DFT results

Task: estimate the PBEsol result for the (101̄0) surface of Ga₄Ag₂PdBa (R3̄m) (5.1 Å thin film) (remark: doubtful).
Answer: DOS within ~0.2 eV of E_F 0.448 states/eV per atom

Task: estimate the SCAN+rVV10 result for a Br dopant on an O site (BrO) in rhombohedral AlLaO₃ (R3̄c) (substitution level 1/24) (remark: doubtful: it includes the strain energy of another functional's geometry).
Answer: ΔE_sub 9.43 eV